compound, symmetry, case, method, result
Hf1 N3 Ti1 V1, I4mm, ε_biax = -1.2% in the (001) plane, MACE-MPA-0 (machine-learned potential), strain energy per atom 5.094 meV/atom; mean in-plane stress σ_∥ (positive = tensile) -6.949 GPa
Mo3 Re1 S5 Se3, Pm, ε_biax = -1.5% in the (001) plane, PBE+D3(BJ), average volume per atom 17.4 Å³ per atom